First-principles data

At the r2SCAN+rVV10 with HSE06 band edges level, Se4Y2Zn spinel shows a p-type doping limit above the VBM of 0.24 eV and an n-type Fermi-level limit below the conduction band edge of -1.00 eV.

At the r2SCAN with HSE06 band edges level, magnesium at the scandium position in double perovskite Ba2O6SbSc (remark: further charges may be stable) shows a ZPL position for electron capture by a center of charge 0 of 4.67 eV, a relaxation energy for electron capture in charge state 0 of 0.91 eV, an average phonon energy for electron capture in charge state 0 of 54 meV, a lower limit of the Huang-Rhys parameter for electron capture at q = 0 of 16.8, a classical barrier height Eb for radiationless electron capture at defect charge 0 of 3.91 eV and an Eem (radiative e⁻ capture, initial charge 0) of 3.77 eV.

At the r2SCAN+U level, the (010) surface of nickel pyrophosphate (Ni2P2O7) (C2/m) (outermost layer Ni, subsurface 2 O) shows an E_surf of 0.9 J/m^2.

At the r2SCAN+rVV10 level, Nb8PtSe20 (C2/m) shows a bulk interlayer spacing of 7.77 Å and a min. interlayer contact length of 3.37 Å.

At the DFT (r2SCAN) level, carbon at the oxygen position neighboring arsenic at the silicon position in low quartz (silica) (remark: As_Si–C_O(+1) can rearrange into a lower defect; As_Si–C_O can rearrange into a lower defect) shows a (+/0) CTL above the VBM of 2.09 eV.

According to r2SCAN with HSE06 band edges, a missing oxygen atom in Al7FO16Sr6 (I-42d) (site 16e at 0.07 0.19 0.31, in the growth that favours it most) (remark: further charges may be stable) has an E_form (EF at midgap) of -2.59 eV.

At the DFT (r2SCAN) level, Nd2CuO4-type La2O4Pd (103) (outermost layer O, subsurface La) shows an electron work function of 4.0 eV.

According to r2SCAN with HSE06 band edges, barium at the rubidium position in F6Rb2Th (P-62m) (in the growth that favours it most) (remark: further charges may be stable) has an E_form (EF at midgap) of -2.69 eV.

At the DFT (r2SCAN) level, the (001) surface of CeOs4B4 (P42/n) (ending in Os2B2 over Ce) shows a tensile surface stress τ averaged over in-plane directions of 2.5 N/m.

According to r2SCAN with HSE06 band edges, magnesium at the aluminum position in lithium aluminum nitride (Li3AlN2) (Ia-3) (in the growth that favours it most) (remark: further charges may be stable) has an E_f(q = 0, EF = E_VBM) of 1.41 eV and an E_f(q = -1, EF = E_VBM) of 2.38 eV.

According to DFT (r2SCAN), bct protactinium (100) (outermost layer Pa, subsurface Pa) has an electron work function of 3.1 eV.

At the DFT (r2SCAN) level, N on O's site next to Zr on La's site in hexagonal La2O3 (P-3m1) shows a (3+/0) CTL above the VBM of 1.28 eV and a (0/2-) CTL above the VBM of 4.17 eV.

According to DFT (r2SCAN), BRh2 (112) (Pnma) (outermost layer B, subsurface B and Rh) has a Δz of surface B (positive away from the slab center) of -0.46 Å.

According to DFT (r2SCAN), the In_Pd–Pd_In double antisite in InPd2Y2 (P4/mbm) (charge: 0) has a close anti-site pair energy of 1.46 eV.

According to r2SCAN with HSE06 band edges, N on F's site in Ca2NF (Fd-3m) (remark: further charges may be stable) has a FWHM at 300 K of the luminescence from electron capture by a centre of charge -1 of 0.47 eV.

At the hybrid DFT (HSE06) level, niobium at the uranium position in O12Tm6U (R-3) (remark: 4f levels left out) shows a (+/-) CTL above the VBM of 0.85 eV and a (+/-) CTL below the CBM of 2.87 eV.